Simulation summary

Calculations on CrLi2S4Zr (P2/m) with r²SCAN yield a net moment of 0.5 μB per atom.
Calculations on hexagonal dicobalt germanide (P6_3/mmc) with r²SCAN yield an electrons per atom (filled shells, Co 3d) of 7.9, a band centre from the Fermi level (filled shells, Co 3d) of -2.00 eV, an electrons per atom (filled shells, Ge 4s) of 1.4, a band centre from the Fermi level (filled shells, Ge 4s) of -9.93 eV, an electrons per atom (filled shells, Ge 4p) of 3.1 and a band centre from the Fermi level (filled shells, Ge 4p) of -4.65 eV.
With r²SCAN+U+rVV10, we obtain for Br6CrLiRb2 (P-3m1) a distance to the next valence band of its spin of 0.13 eV.
Calculations on BLa2Pd4Rh2 (P4/mmm) with r²SCAN yield a nearest neighbours (Rh–B) of 2.14 Å, a nearest neighbours (Pd–B) of 2.17 Å, a nearest neighbours (Pd–Pd) of 2.93 Å and a nearest neighbours (La–Pd) of 2.98 Å.
With r²SCAN, we obtain for Mg3RuGa2 (Immm) a permittivity at 633 nm (ε1) of -1.9 and a permittivity at 633 nm (ε2) of 18.
With r²SCAN, we obtain for NdDy3S6 (P21/m) a volume of 24 Å³ per atom.
With r²SCAN+rVV10, we obtain for C12H28BrN (I-4) a nearest neighbours (C–H) of 1.09 Å, a nearest neighbours (C–N) of 1.51 Å and a nearest neighbours (H–Br) of 2.81 Å.
Calculations on As2Co2La (P4/nmm) with r²SCAN yield a resistivity times mean free path along worst axis of 42.4 ×10⁻¹⁶ Ω m² and a spin polarisation of current of 30 %.
With r²SCAN, we obtain for Ca2Pt3AgAl4 (P-4m2) an energy of formation of -0.9 eV per atom.
Calculations on Ti2Rh2Cu2InAl (P-4m2) with r²SCAN yield a mean Bader basin volume (Ti) of 9.9 Å³, a mean Bader basin volume (Rh) of 21.7 Å³, a mean Bader basin volume (Cu) of 14.6 Å³, a mean Bader basin volume (In) of 16.9 Å³ and a mean Bader basin volume (Al) of 7.0 Å³.
With r²SCAN, we obtain for CuS3SrY (Cmcm) a volume of 22 Å³ per atom.
With r²SCAN, we obtain for Au2CaCuIn3Y2 (Amm2) a wavelength (dip in reflectance) of 490 nm and a reflectance (dip in reflectance) of 47 %.
Calculations on Ga3Ge2Mg8 (Cmmm) with r²SCAN yield an elastic constant (C11) of 96.8 GPa, an elastic constant (C12) of 27.0 GPa, an elastic constant (C13) of 30.3 GPa, an elastic constant (C22) of 98.7 GPa, an elastic constant (C23) of 30.3 GPa and an elastic constant (C33) of 89.4 GPa.
With r²SCAN, we obtain for BiPtZn (F-43m) a states at Fermi level with spin-orbit coupling of 0.31 per eV per atom.
Calculations on CsCuNiF5 (Imma) with r²SCAN+U yield a nearest neighbours (Cu–F) of 1.86 Å, a nearest neighbours (Ni–F) of 2.01 Å and a nearest neighbours (Cs–F) of 2.98 Å.
Calculations on CaNiO8Se2 (R-3) with r²SCAN+U yield a field gradient Vzz (Ca) of 0.116 ×10²¹ V/m², a field gradient's asymmetry (Ca) of 0.00, a quadrupole coupling size (Ca) of 0.115 MHz, a highest NQR line (Ca) of 0.025 MHz, a field gradient Vzz (Ni) of -0.69 ×10²¹ V/m² and a field gradient's asymmetry (Ni) of 0.00.